Simulation summary

K2H2Se (C2/c) by DFT (LDA) (remark: doubtful) => direction-averaged hole mass mh (harmonic mean) 2.514 m0
F6 Mo1 Sr1 (P312), +1.6% biaxial strain in the (11-20) plane, other dimensions held by AM05 => largest single-site spin moment (m_max) 1.637 μB, ΔE vs. the undeformed cell 2.264 meV/atom, avg. in-plane stress (+ = tension) 1.354 GPa
Cs1 H2 Na1 Pd1 (I4mm), -1.5% biaxial strain in the (001) plane by DFT-HSE06 => computed direct gap Eg,dir 1.583 eV
As1 Ca2 Cl1 Mg2 Te2 (Imm2) by DFT-r2SCAN => wavenumber of the lowest-lying optical phonon at the Brillouin zone centre (negative if imaginary) -115.2 cm^-1, mean high-frequency relative permittivity 6.209, long-wavelength refractive index n∞ averaged over polarisation directions 2.492